Cd2ZnBe7Te10 (C2)
functional: Boltzmann equation in r2SCAN+rVV10
ratio of coherence conductivity κ_c to total lattice thermal conductivity κ_L at 300 K (BTE with the r2SCAN functional): 1.44 %
κ_lat anisotropy (most conductive over least conductive direction) at T = 300 K in r2SCAN with a dispersion correction: 1.1
lattice thermal conductivity along the least conductive direction at 300 K (dispersion-corrected r2SCAN): 8.95 W/(m·K)
mean fractional phonon linewidth ⟨Γ/ω⟩ at T = 300 K from vdW-corrected r²SCAN: 0.6 %
average lattice thermal conductivity at 300 K from the Boltzmann transport equation with r2SCAN: 9.18 W/(m·K)

TaAlSi (Fdd2), (010) surface plane
functional: r2SCAN
E_surf: 2.21 J/m^2

ZnBeS2 (I-42d)
functional: a fit to the RPA's screening (on r2SCAN's bands)
inverse screening length: 1.32 Å⁻¹

Ag2ZnPtO4 (P2/c), temperature: 300, grain: 50
functional: r2SCAN
lattice thermal conductivity along the c axis at 300 K (BTE, r2SCAN): 10.07 W/(m·K)
ratio of polycrystalline to single-crystal lattice thermal conductivity for 50 nm grains at 300 K in r2SCAN: 43 %

TeSe5 (P1)
functional: HSE06
computed energy band gap: 1.62 eV

PbHgS (P21/m), (10-2) surface plane
functional: r2SCAN+rVV10
E_surf: 0.29 J/m^2

CaCo5O10 (P-1)
functional: r2SCAN+U
remark: without scattering by spins
lattice thermal conductivity along the a axis at 300 K from the Boltzmann transport equation with r2SCAN+U: 40.08 W/(m·K)
b-axis lattice thermal conductivity κ_l at T = 300 K from Boltzmann transport theory at the r²SCAN+U level: 37.37 W/(m·K)
lattice thermal conductivity along the c axis at 300 K (BTE, r2SCAN+U): 13.23 W/(m·K)
lattice thermal conductivity along the most conductive direction at 300 K (BTE, r2SCAN+U): 40.17 W/(m·K)
average κ_L at 300 K without isotope scattering (r2SCAN+U, phonon BTE): 27.41 W/(m·K)

TaNb6Al (Pm-3), (111) surface
functional: r2SCAN
E_surf: 2.55 J/m^2